Simulation summary

crystal  system  functional  remark  E − E(AbA Bc) [meV per unit cell]  interlayer distance between facing atomic planes [Å]
a bilayer of boron phosphide on MoSSe (Se-Mo-S from the bottom) in AbA Ab stacking  sites lettered from the bottom, anions in capitals, strained to a common lattice  rev-vdW-DF2  not checked against measurements; sensitive to the choice of valence shells  43.99  3.566